{"compound": "Ir", "space_group": "Fm-3m", "system": "dissolved Mo", "method": "RPBE on r²SCAN geometries", "remark": "the same calculation in r2SCAN missed its lab check on differences between solutes; this route is in doubt", "equilibrium vacancy-mechanism diffusion activation energy Q, measured from its lowest-energy site [eV]": 4.24}
{"compound": "gas-phase abstraction reaction of SiHCl3 with CH3 to give SiHCl2 and CH3Cl", "method": "transition-state theory with Eckart tunneling on CCSD(T)//ωB97X-D3(BJ)", "remark": "this method's rates of abstraction were about tenfold off measurements", "log10 k_HPL at 100 °C (k in cm³/molecule/s)": -32.4, "log10 k_HPL at 200 °C (k in cm³/molecule/s)": -28.2, "log10 k_HPL at 300 °C (k in cm³/molecule/s)": -25.4, "log10 k_HPL at 400 °C (k in cm³/molecule/s)": -23.4}
{"compound": "InAs", "space_group": "F-43m", "system": "substitutional O on the As sublattice at an anti-phase boundary on (110), after in-plane rigid-body translation from the ideal configuration, in the +1 charge state", "method": "r2SCAN", "remark": "not checked against measurements; the reference site may not be converged; the charge may not stay on the guest; may be too low, as whole planes slid", "segregation energy at the site closest to the fault plane (negative = bound) [eV]": 0.140, "segregation energy at the lowest-energy site near the fault (negative = bound) [eV]": -0.265}
{"compound": "InGaZnO4", "space_group": "P2/m", "system": "Al-vacancy pair (Al_Ga–Vac_O), ordered cation arrangement, at the O site with 1 Ga and 3 In nearest neighbours, mean distance 2.15 Å, net magnetization 1 μB in charge state +1 and 0 μB in charge state 0, metastable structure in charge state 0", "method": "r2SCAN", "remark": "one charge is never the lowest (negative U); the pair isn't bound at some charges; one charge would lose its carrier to a band", "ΔQ (+1/0) [amu^½ Å]": 3.58, "ΔR_max between charge states +1 and 0 [Å]": 0.19}
{"compound": "reaction Ru(C6H6)(tmm)* + O* → Ru(tmm)* + cyclo[CH(O)CHCHCHCHCH]* on Ru(0001)", "system": "tmm: trimethylenemethane", "method": "harmonic transition-state theory on RPBE//rev-vdW-DF2", "remark": "only an estimate, as no saddle converged", "log10 of the forward rate constant in s⁻¹ at 200 °C, per site at unit coverages": -1.3, "log10 of the forward rate constant in s⁻¹ at 300 °C, per site at unit coverages": 1.0, "log10 of the forward rate constant in s⁻¹ at 400 °C, per site at unit coverages": 2.7, "300 °C reverse rate constant per site at unit coverages, log10(k/s⁻¹)": -2.8}
{"compound": "InP", "space_group": "F-43m", "system": "P vacancy at the antiphase boundary on (110), after in-plane rigid-body translation from the ideal configuration, in the +1 charge state", "method": "r2SCAN", "remark": "not checked against measurements", "segregation energy at the site closest to the fault plane (negative = bound) [eV]": -0.613}
{"compound": "amorphous indium zinc oxide with an atomic In:Zn ratio of 1:3", "system": "O atom (bonded to 2 In and 2 Zn; 2.11 Å from the defect) at an O vacancy holding two H (charge +2; as one H on metal and a hydroxyl; the missing O was bonded to 1 In and 3 Zn; nearest metals Zn at 2.0 Å, Zn at 2.3 Å, Zn at 2.4 Å, In at 2.4 Å and Zn at 3.2 Å)", "method": "r2SCAN", "remark": "such values missed their lab check; a learned potential made the glass", "oxygen-17 quadrupolar coupling C_Q [MHz]": -1.21, "quadrupolar asymmetry": 0.88}
{"compound": "interstitial N in the coincidence interface between Ta-terminated WC-type TaN(0001) and Si-terminated NiSi2(111)", "system": "one solute per 0.88 nm² of interface, lattice-matched at 7:12 surface cells with a 10.9° twist, mismatch strain of -1% and -1% taken up by TaN", "method": "RPBE", "remark": "the same calculation in r2SCAN missed its lab check; an idealized interface, with no sites tried inside the TaN; the conductor would break within itself first", "change in Griffith work of interfacial separation per solute atom (Rice-Wang, negative if embrittling), solute on the TaN fracture surface [eV]": -2.00}
{"compound": "anatase TiO2", "space_group": "I41/amd", "system": "Mg on Ti's site, in the growth that favours it most, with chemical potentials relative to the elements of -5.14 eV for Mg and -7.8 eV for Ti", "method": "r²SCAN with HSE06 band edges", "remark": "not checked against measurements", "E_f(q = +2, E_F = E_VBM) [eV]": 1.74, "E_f(q = +1, E_F = E_VBM) [eV]": 2.52, "E_f(q = -2, E_F = E_VBM) [eV]": 5.48, "formation energy with the Fermi level at midgap [eV]": 1.84}
{"compound": "Re at the Σ9 (221)[1-10] symmetric tilt grain boundary in bcc Mo", "system": "one solute atom per 0.89 nm²", "method": "r2SCAN", "remark": "not checked against measurements", "E(solute at its as-cleaved free-surface site) − E(solute on a substitutional site in bulk Mo) [eV]": 0.24}
{"compound": "gas-phase abstraction reaction of SiH2(CH3)2 with OH to give SiH2(CH2)(CH3) and H2O", "method": "ωB97X-D3(BJ)", "ΔS_r(T = 298 K, P = 1 bar) [J/(mol K)]": 26.5, "ΔZPE_rxn [kJ mol⁻¹]": -3.0}
{"compound": "amorphous 1:1:2 indium-gallium-zinc oxide", "system": "O atom (bonded to 1 In, 1 Ga and 1 Zn at 1.82 to 2.10 Å), non-defective cell, melt-quench realization 2", "method": "r²SCAN with semicore states", "remark": "such values missed their lab check; a learned potential made the glass", "oxygen-17 quadrupolar coupling C_Q [MHz]": 4.74}
{"compound": "ceria (CeO2)", "system": "N at an interstitial site (N_i), Δμ_i = 0 for all elements, relative to the elemental phases", "method": "HSE06", "remark": "a lower state may be missing; not checked against measurements", "formation energy with the Fermi level at midgap [eV]": 3.40, "favored charge state for the Fermi level at the gap center [e]": 2, "E_f(q = +3, E_F = E_VBM) [eV]": -1.58, "E_f(q = +2, E_F = E_VBM) [eV]": -0.23, "E_f(q = +1, E_F = E_VBM) [eV]": 1.70, "E_f(q = -1, E_F = E_VBM) [eV]": 6.71}
{"compound": "densified non-crystalline SiO2", "system": "one H2O molecule, bottleneck of one cell, ring = 10 Si + 10 O, d(bottleneck center–nearest atom) = 1.53 Å in the unperturbed host, guest–host d_min = 1.48 Å for H···O", "method": "r²SCAN on r²SCAN+rVV10 geometries", "remark": "not checked against measurements; the glass is a bond-switching model; a lower path may be missing", "permeation energy barrier ΔE_perm (top of the easiest pathway through the glass, with the free gas as zero) [eV]": 1.00, "percolation barrier for diffusion through the glass, measured from the deepest site [eV]": 1.45}
{"compound": "the gas-phase dissociative ionization e⁻ + SeH(NCO) → Se(NCO)⁺ + H + 2 e⁻", "method": "r²SCAN-D4//ωB97X-D3(BJ)", "remark": "not checked against measurements", "0 K thermochemical limit for the reaction [eV]": 11.87}
{"compound": "gaseous SnF4(C2H4)", "system": "name: (ethylene)tetrafluorotin", "method": "binary-encounter-Bethe (BEB) theory on Hartree-Fock orbitals with an ωB97M-V threshold", "remark": "not checked against measurements", "100 eV total electron ionisation (EI) cross-section [Å²]": 10.7, "200 eV total electron ionisation (EI) cross-section [Å²]": 9.48, "500 eV total electron ionisation (EI) cross-section [Å²]": 6.09, "1000 eV total electron ionisation (EI) cross-section [Å²]": 3.83}